Task: estimate the HSE06 ΔSCF on r2SCAN+rVV10 geometries result for a surface Si atom (bonded to O and 2 C, and to O of the adsorbate; 1.3 Å below the adsorbate-free surface's top heavy atom) beside reacted H2O2 (split into CH4O (with CH3 from the slab, with no bond to the surface) and OH (on Si)) on trimethylsilylated α-cristobalite SiO2(101) (2.4 OSiMe3/nm², 2.4 OH/nm²) (coverage = 0.61/nm2) (remark: its lab check passed, but had no case like this; one of several forms of this termination; other products may be lower).
Answer: core-level Si 2p3/2 binding energy (from the vacuum level of the adsorbate-free surface, calibrated to one measured line) 105.93 eV and core-level Si 2p3/2 binding-energy shift (relative to the substrate's own line) -1.93 eV

Q: What does r2SCAN ΔSCF on r2SCAN+rVV10 geometries give for a surface Si atom (bonded to 3 Si, and to In of the adsorbate; 0.1 Å below the adsorbate-free surface's top heavy atom) beside intact adsorbed InMe3 on pristine p(2×2)-reconstructed Si(100) with buckled dimers (coverage = 0.85/nm2) (remark: its lab check passed, but had no case like this; at best metastable, as a reacted form is lower)?
A: The core-level Si 2p3/2 binding energy (from the vacuum level of the adsorbate-free surface, calibrated to one measured line) is 103.66 eV, the core-level Si 2p3/2 binding-energy shift (relative to the substrate's own line) is -0.59 eV, the initial-state part of the Si 2p3/2 shift (relative to the substrate's own line) is -0.51 eV and the final-state (screening) part of the Si 2p3/2 shift (relative to the substrate's own line) is -0.08 eV.